Q: What does MVS give for CsKCd2As2 [P3m1]?
A: The direction-averaged hole mass mh (harmonic mean) is 0.242 mₑ.

Task: estimate the AM05 result for MgCd2ZnTe4 [Pmm2].
Answer: direction-averaged hole mass mh (harmonic mean) 0.251 mₑ

Task: estimate the HSE06+D3 result for TeO2 [C2/c] (+3% shear strain between [100] and [010]).
Answer: direction-averaged hole mass mh (harmonic mean) 1.031 mₑ, strain energy 0.624 meV per atom and τ 0.458 GPa

Q: What does r2SCAN give for Pb3ZrTi2O9 [P4/mmm] (at 1.5 GPa)?
A: The direction-averaged hole mass mh (harmonic mean) is 0.459 mₑ.

Task: estimate the PBEsol result for YAgSSe [P21] (at 2 GPa).
Answer: direction-averaged hole mass mh (harmonic mean) 0.458 mₑ

Task: estimate the PBEsol+D3 result for C9H5N [P-1].
Answer: direction-averaged hole mass mh (harmonic mean) 3.216 mₑ

Q: What does AM05 give for ordered K0.2Na0.8I [Immm]?
A: The direction-averaged hole mass mh (harmonic mean) is 0.895 mₑ.

Task: estimate the LDA result for YAgSe2 [C2/m] (cell parameters taken from YAgS2).
Answer: direction-averaged hole mass mh (harmonic mean) 0.308 mₑ

Q: What does mBJ give for 8H-SiC (-2.4% (11-20) biaxial strain)?
A: The direction-averaged hole mass mh (harmonic mean) is 0.592 mₑ.
Experimentally, unstrained SiC (6H, P63mc) has a hole mass of 1 m_e (single overall value).

Task: estimate the r2SCAN+D3(BJ) result for HP1-SiS2 (+2.4% shear deformation between [010] and [100]).
Answer: direction-averaged hole mass mh (harmonic mean) 1.470 mₑ, strain energy 0.460 meV per atom and τ 0.270 GPa

Task: estimate the vdW-DF-cx result for CaSnTe2 [P4/mmm].
Answer: direction-averaged hole mass mh (harmonic mean) 0.045 mₑ, VRH Poisson's ratio 0.271, longitudinal wave velocity of the polycrystalline aggregate 3.558 km/s, transverse wave speed cT in a polycrystalline solid 1.993 km/s and θD from elastic constants 207.9 K

Q: What does r2SCAN give for Ag2SiS3 [P21/c] (+2% (001) biaxial strain)?
A: The direction-averaged hole mass mh (harmonic mean) is 2.501 mₑ, the strain energy is 2.904 meV per atom and the half-trace of the in-plane stress tensor (compression negative) is 1.107 GPa.

Task: estimate the r2SCAN+D3(BJ) result for C8H9NOSe [P-1] (at 1.5 gigapascals).
Answer: direction-averaged hole mass mh (harmonic mean) 3.179 mₑ

Task: estimate the TM result for gamma-MgH2 [Pbcn] (+0.8% uniaxial strain along [010]).
Answer: direction-averaged hole mass mh (harmonic mean) 1.222 mₑ, strain energy 0.072 meV per atom and uniaxial stress (tension positive) 0.520 GPa

Task: estimate the BLYP result for SrGeF6 [R-3] (remark: doubtful).
Answer: direction-averaged hole mass mh (harmonic mean) 6.428 mₑ

Q: What does TM give for AgGeSeF [P4/nmm] (remark: doubtful: the cell isn't fully relaxed)?
A: The direction-averaged hole mass mh (harmonic mean) is 0.326 mₑ.

Task: estimate the rev-vdW-DF2 result for SnGe7Se4Te4 [Pm] (remark: doubtful: the gap is so narrow that the bands may be inverted).
Answer: direction-averaged hole mass mh (harmonic mean) 0.314 mₑ

Q: What does optB86b-vdW give for pyrite-type SiN2 (+2.4% (001) biaxial strain) (remark: doubtful)?
A: The direction-averaged hole mass mh (harmonic mean) is 0.725 mₑ.

Q: What does AM05 give for Sr2TeSe2 [I4/mmm] (at 3 gigapascals)?
A: The direction-averaged hole mass mh (harmonic mean) is 0.463 mₑ.

Q: What does N12 give for Cd3Pb3S2Se4 [P3m1]?
A: The direction-averaged hole mass mh (harmonic mean) is 1.032 mₑ.

Q: What does vdW-DF-C09 give for Na2SnBrI3 [I4mm] (at 3 gigapascals)?
A: The direction-averaged hole mass mh (harmonic mean) is 0.056 mₑ.

Task: estimate the PBEsol result for La2YCu3O6 [C2/m] (+3% (001) biaxial strain) (remark: doubtful).
Answer: direction-averaged hole mass mh (harmonic mean) 1.856 mₑ

Task: estimate the PBEsol result for CaPb2Zr3O9 [Cmmm] (at 4.5 gigapascals).
Answer: direction-averaged hole mass mh (harmonic mean) 1.643 mₑ

Q: What does PBEsol give for MgTa2O6 [P42/mnm] (-3% axial strain in the [110] direction)?
A: The direction-averaged hole mass mh (harmonic mean) is 1.837 mₑ, the strain energy is 12.05 meV per atom and the uniaxial stress (tension positive) is -11.51 GPa.